According to WC, BaLaPt4 (F-43m) (on the lattice of CaLaPt4) has a DOS within ~0.2 eV of E_F of 0.634 states/eV per atom.
According to vdW-DF-cx, RhSi₆Sr (No. 123) (at the lattice parameters of SrRhAl₆) (remark: doubtful: a control may not isolate what it is meant to, or may not be quite as described) has a DOS within ~0.2 eV of E_F of 0.324 states/eV per atom.
At the WC level, GdNSn (No. 129) (pressurized to 0.5 GPa) shows a DOS within ~0.2 eV of E_F of 0.482 states/eV per atom, a spin polarization near the Fermi level of 18.92 % and a largest atomic spin magnetic moment of 6.796 μ_B.
At the HSE level, Ni5Li (P4/mmm) shows a DOS within ~0.2 eV of E_F of 0.399 states/eV per atom, a spin polarization near the Fermi level of -47.64 % and a largest atomic spin magnetic moment of 1.058 μ_B.
According to SG4, PdPtSc₂ (No. 225) has a DOS within ~0.2 eV of E_F of 0.663 states/eV per atom, a mean Fermi speed of 5.690 10⁵ m/s, a direction-averaged Drude plasma frequency of 5.980 eV and a ⟨ρλ⟩ (orientational average) of 8.702 10⁻¹⁶ Ω m².
According to r²SCAN, HfNbRh₆ (No. 123) has a DOS within ~0.2 eV of E_F of 0.601 states/eV per atom.
At the rVV10 level, HfSeTe (No. 156) shows a DOS within ~0.2 eV of E_F of 0.237 states/eV per atom.
According to vdW-DF-C09, N₂Sc₃ (No. 166) has a DOS within ~0.2 eV of E_F of 0.602 states/eV per atom.